r2SCAN+rVV10 gives Ta(NMe2)5 adsorbed on bare Rh(111) (coverage 1.01 per nm², intact) (remark: at best metastable, as a reacted form is lower in r2SCAN+rVV10) a shortest bond from adsorbate Ta to surface Rh of 2.69 Å, a shortest bond from adsorbate C to surface Rh of 2.46 Å, a shortest bond from adsorbate N to surface Rh of 2.12 Å, a shortest bond from adsorbate H to surface Rh of 1.91 Å, a largest change in Ta-N bond length on adsorption of 0.297 Å and a largest change in C-N bond length on adsorption of 0.031 Å.